When HfTa2C3 (Immm) is calculated with DFT (PBEsol), the density of states within about 0.2 eV of the Fermi level is 0.275 states/eV per atom. We ran PET-MAD-S 1.6 (machine-learned potential) on GaAl4As4Sb (R3m) and found that its volume is 24.2 Å³/atom. When ZrMo2O8 (P-3m1) is calculated with PBE+D3(BJ), the lattice constant a is 5.924 Å, the lattice constant c is 5.828 Å, the density is 3.853 g/cm³, the mean distance to the nearest neighbour is 1.792 Å and the mean distance from Mo to its 4 nearest neighbours is 1.775 Å. Experimentally, ZrMo2O8 (monoclinic, C2/c) has a density of 4.771 g/cm³ (powder, X-ray density, X-ray diffraction). When ScGa3Al4N8 (R-3m) is calculated with DFT (PBEsol), the electron effective mass is 0.30 m_e.